Computed values

Formula, Space group, Case, Method, Remark, Result
ordered Si0.5Ge0.5, P3m1, at 1 GPa, PET-OMAD-S (machine-learned potential), -, volume 21 Å³/atom
Au2Ag3Zn3, P4mm, -, DFT (LDA), -, volume 15 Å³/atom
Ca2TiMnO6, P4/mmm, -, DFT (PBE), not the ground state, largest spin moment on one atom 2.617 μB
HgTi3, Pm-3m, -, DFT (LDA), without LO-TO splitting, highest zone-center phonon 245 cm-1